Calculations on the (100) surface of Se8S in C2 with r2SCAN+rVV10 yield a surface energy σ of 0.18 J/m2.